Task: estimate the detailed balance with unit sticking on rev-vdW-DF2 result for MoO2I adsorbed on Mo(321) (remark: this method missed its lab check on binding energies; some starts fell apart, so it may be short-lived).
Answer: log10(k_des/s⁻¹) at 200 °C -53.8, log10(k_des/s⁻¹) at 300 °C -41.1 and log10(k_des/s⁻¹) at 400 °C -32.2

Q: What does detailed balance with unit sticking on RPBE//rev-vdW-DF2 give for CH3NCH2 bound to the silicon-terminated (10-11) face of hexagonal-phase MoSi2 (remark: the same calculation in rev-vdW-DF2 missed its lab check on binding energies)?
A: The log10(k_des/s⁻¹) at 200 °C is 9.3, the log10(k_des/s⁻¹) at 300 °C is 10.8 and the log10(k_des/s⁻¹) at 400 °C is 11.9.